Calculated properties

formula, system, method, remark, ¹⁷O quadrupolar coupling constant C_Q [MHz]
low-density non-crystalline InGaZnO₄ (mass density 5.53 g/cm³), "O atom (bonded to 1 In, 1 Ga and 1 Zn; 2.99 Å from the defect) at interstitial H (charge -1; as a hydroxyl; nearest metals Ga at 2.4 Å, In at 2.6 Å, In at 2.8 Å, Ga at 2.8 Å and In at 2.8 Å)", LAK on r2SCAN geometries, "such values missed their lab check; a learned potential made the glass; the structure isn't a minimum in HSE06; metals trap two of the electrons, and in HSE06 such forms are almost never as stable as charge +1; includes a lasting rearrangement of the glass", 4.46